Calculated properties

Chromium on the vanadium site in tetragonal scheelite bismuth vanadate [I4₁/a] was studied in r²SCAN with HSE06 band edges (remark: further charges may be stable), where its ZPL position for hole capture by a center of charge -1 equals 1.95 eV, its reorganisation energy λ for hole capture by a centre of charge -1 equals 0.84 eV, its mean phonon energy ħω for hole capture at q = -1 equals 72 meV, its PL band maximum ħω_max for radiative capture of a VBM hole in charge state -1 equals 1.10 eV and its luminescence band width at 300 K for capture of a hole by the defect with charge -1 equals 0.62 eV.